DFT results

Formula & Space group & Functional & Result \\
\hline
Ta7 Te12 & C2/m & r2SCAN+rVV10 & distance between the nearest tantalum and tellurium atoms 2.75 Å \\
Ag5 Al1 La6 & Cmmm & r2SCAN & real part ε$_1$ of the complex permittivity for 633 nm light -5.2; imaginary part of the dielectric constant at a wavelength of 633 nm 14 \\
Ga2 Mo2 Y1 & I4/mmm & r2SCAN & average Bader charge of Y 1.65 e; average Bader charge of Mo 0.02 e; average Bader charge of Ga -0.85 e \\
elpasolite Cs$_2$NaTbCl$_6$ & - & r2SCAN+rVV10 & electron effective mass 1.60 m_0 \\
Ag4 La1 Mg1 Zn2 & R-3m & r2SCAN & elastic constant C$_{11}$ 121 GPa; elastic constant C$_{12}$ 60.7 GPa; elastic constant C$_{13}$ 50.8 GPa; elastic constant C$_{33}$ 89.6 GPa; elastic constant C$_{44}$ 18.5 GPa; elastic constant C$_{14}$ -14.8 GPa \\
Ga2 S3 Te1 Zn1 & P1 & r2SCAN & effective mass of holes in a direction inclined at 7° to [11−1] 0.30 m_0; effective mass of holes at 19° to the ab-plane normal 1.7 m_0; effective mass of holes in a direction inclined at 4° to [1−10] 8.3 m_0 \\
Au2 Ba1 Ca1 & P4/mmm & r2SCAN & Ba 5d contribution to N(E$_F$) in states per eV per Ba atom 0.98; Ca 3d contribution to N(E$_F$) in states per eV per Ca atom 0.56; Au 5d contribution to N(E$_F$) in states per eV per Au atom 0.048 \\
Be1 Br4 In1 Li1 & P2$_1$/m & r2SCAN+rVV10 shifted to the HSE06 gap & n$_∞$ 1.99; ε$_∞$ 3.96; index of refraction at 589 nm 2.06; zero-frequency electronic birefringence Δn(0) 0.061; Δn at 589 nm 0.072; Abbe number (ν$_d$) 20 \\
beta-WO$_3$ & Pbcn & r2SCAN & occupation n_5d per W atom 3.0; occupied W 5d band center relative to the valence band maximum -4.31 eV; occupation n_2p per O atom 4.8; occupied O 2p band center relative to the valence band maximum -2.65 eV \\
Ni1 Ru1 Zr4 & I422 & r2SCAN & ρλ figure of merit along the worst transport axis 14.4 ×10⁻¹⁶ Ω m² \\
H3 O3 Pr1 & P6$_3$/m & r2SCAN & m$_h$* (ab plane) 2.5 m_0; c-axis hole mass m$_h$,c 0.73 m_0 \\
AgRu3O12 & R3c & r2SCAN & average Bader volume of Ag 16.4 Å³; average Bader volume of Ru 11.7 Å³; average Bader volume of O 17.9 Å³ \\